According to r²SCAN, Be at the Ni position in Ni₃Si in Pm3̄m has a q_Bader(Be) of 1.55 e, a magnetic moment on the Be atom of 0 μ_B, an Ω_rel of -2.0 Å^3, a d_min(Be-Ni) of 2.37 Å and a d_min(Be-Si) of 2.52 Å. According to r2SCAN+rVV10, a C atom (in C8H17Cu2N2; bonded to 3 H and C; C-C 1.53 Å; one of 4 alike) of the adsorbed product of the step O-H* + [Cu(iPr-amd)]2 → O-Cu2(iPr-amd)* + HiPr-amd (iPr-amd = N,N'-diisopropylacetamidinato) on hydroxylated α-Al2O3(0001), with 15.3 bridging OH per nm² (coverage 0.73 per nm²) (remark: the product may have lower forms) has a shortest C–H bond of 1.09 Å, a longest C-H bond distance of 1.10 Å and a height above the topmost non-hydrogen atom of the adsorbate-free surface of 3.8 Å. According to binary-encounter-Bethe (BEB) theory on G0W0 levels//ωB97X-D3(BJ), gaseous GeCl2(NCMe) (name: (acetonitrile)dichlorogermanium) (remark: this method missed its lab check) has a maximum total ionisation cross section by electron impact of 17.7 Å². According to r2SCAN+rVV10, a cell of 16 MgO formula units in the NaCl structure with 4 Be substituting for Mg (one quasi-random cell, (001) film clamped to the lattice of VN, space group P1, pseudocubic axes a ≤ b) (remark: this method missed its lab check; the film keeps a shear from its dopants' order; r2SCAN+rVV10 missed a lab check of how strain shifts anatase's soft mode) has a frequency of the b-polarised soft phonon of 510 1/cm and a soft-mode fraction of the ionic dielectric tensor component ε_ion,aa of 0.13. At the r2SCAN ΔSCF on r2SCAN+rVV10 geometries level, a Si atom (in C2H9N2Si; bonded to H and 2 N, and to O of the surface) of the adsorbed product of the step O-SiH(NMe2)2* + NH3 → O-SiH(NH2)(NMe2)* + HNMe2 (earlier: SiH(NMe2)3 binds at O-H and loses NMe2 as HNMe2) on low-cristobalite SiO₂ (101) facet terminated by single silanols at 4.9/nm² (coverage 0.61 per nm²) (remark: not checked against measurements; the product may have lower forms) shows a Si 2p3/2 binding energy shift referenced to Si bonded to H and 3 N in gaseous SiH(NMe2)3 of 1.43 eV, an initial-state part of the Si 2p3/2 shift (relative to Si bonded to H and 3 N in gaseous SiH(NMe2)3) of 1.71 eV and a final-state (screening) part of the Si 2p3/2 shift (relative to Si bonded to H and 3 N in gaseous SiH(NMe2)3) of -0.28 eV. According to binary-encounter-Bethe (BEB) theory on G0W0 levels//ωB97X-D3(BJ), gaseous CrCl2 (name: chromium dichloride) (remark: not checked against measurements) has a σ_ion (total, electron impact, 12 eV) of 0.164 Å², a σ_ion (total, electron impact, 15 eV) of 1.71 Å², a σ_ion (total, electron impact, 20 eV) of 4.17 Å², a σ_ion (total, electron impact, 30 eV) of 7.29 Å², a σ_ion (total, electron impact, 50 eV) of 9.79 Å² and a σ_ion (total, electron impact, 70 eV) of 10.3 Å². At the HSE level, In at the Hf position neighboring In at the Hf position in monoclinic HfO₂ (charge -1, spin 1/2, about C1 symmetry, nucleus: Hf with 7 O at 2.04 to 2.22 Å, 2.12 Å from the atom with the most spin) (remark: this charge is never the stable one; the isotropic part lacks core polarization) shows an isotropic component of the ¹⁷⁷Hf hyperfine tensor of -20.1 MHz and a dipolar ¹⁷⁷Hf hyperfine coupling constant T (A∥ = a_iso + 2T) of -0.77 MHz. At the RPBE//rev-vdW-DF2 level, NH₂ on Ru(101̄5) + 1.2 chd/nm² precoverage (1.69 nm² cell, chd: 1,3-cyclohexadiene) (remark: the same calculation in rev-vdW-DF2 missed its lab check on clean surfaces; the clean surface's cell may differ in width) shows a weakening of adsorption relative to the clean surface (positive if weaker) of 0.20 eV.